{"formula": "NiV2O6", "sg": "P21/c", "case": "(11-1) surface", "xc": "DFT-r2SCAN", "valence band maximum below the vacuum level [eV]": 7.30}
{"formula": "ordered Sc0.5Al0.5N", "sg": "#33", "case": "(100) slab", "xc": "DFT-r2SCAN", "valence band maximum below the vacuum level [eV]": 4.47}
{"formula": "CdAlSiAs3", "sg": "Cc", "case": "(010) surface", "xc": "DFT-r2SCAN", "valence band maximum below the vacuum level [eV]": 5.33}
{"formula": "Mg2SeS", "sg": "R-3m", "case": "(10-17) surface", "xc": "r²SCAN+rVV10", "valence band maximum below the vacuum level [eV]": 5.01}
{"formula": "HN2P", "sg": "#19", "case": "(100) slab", "xc": "r²SCAN+rVV10", "valence band maximum below the vacuum level [eV]": 5.16}
{"formula": "orthorhombic GaNdO3", "case": "(121) slab", "xc": "DFT-r2SCAN", "remark": "4f levels left out", "valence band maximum below the vacuum level [eV]": 6.55}
{"formula": "Nb2O4Sr", "sg": "#57", "case": "(010) slab", "xc": "DFT-r2SCAN", "valence band maximum below the vacuum level [eV]": 2.43}
{"formula": "LaNdAl2O6", "sg": "R32", "case": "(10-14) surface", "xc": "DFT-r2SCAN", "remark": "4f levels left out", "valence band maximum below the vacuum level [eV]": 6.48}